Ta6GaAl (space group P-6m2, hexagonal) by MACE-MPA-0 (machine-learned potential) → formation energy -0.1 eV per atom
C18H12N4 (space group P-1, triclinic), +3% biaxial strain in the (001) plane by DD-r2SCANH → calculated band gap 3.4 eV
Ru2RhNi2Al5 (space group R-3m, rhombohedral) by SevenNet-l3i5 (machine-learned potential) → formation energy -0.8 eV per atom
Cu2ZnSnS4 (space group I-4), +0.8% biaxial strain in the (110) plane by PET-OMat-S (machine-learned potential) → energy relative to the unstrained cell 1.022 meV/atom, mean in-plane stress, positive in tension 0.988 GPa
Mn6BGe2 (space group P-62m, hexagonal) by SevenNet-l3i5 (machine-learned potential) (remark: doubtful: it relaxed to a cell whose proportions differ from the given one's by over 8%) → bulk modulus 149 GPa
Pb2Se3 (space group R-3c, rhombohedral) by r2SCAN+rVV10 → volume 30 Å³ per atom
TiSi (space group Cmmm), +1.5% uniaxial strain along [001] by MACE-MPA-0 (machine-learned potential) → lowest optical phonon at the zone centre (negative if imaginary) 149.1 cm⁻¹
PdCo2PtSn2 (space group P3m1) by r2SCAN+rVV10 → density of states within about 0.2 eV of the Fermi level 0.410 states/eV per atom, spin polarisation near the Fermi level -30.44 %, largest spin moment on one atom 1.749 μB